DFT results

When tetragonal CaOs4B4 in P4_2/n (spin polarization neglected) is calculated with PBE, the B0 is 242 GPa.